Simulation summary

Q: What does DD-RSH-CAM give for a Co_Ta center in B-Ta2O5 (remark: a further charge may be stable; this method missed its lab check)?
A: The highest thermodynamically stable charge state is 6 e and the minimum stable charge state is -3 e.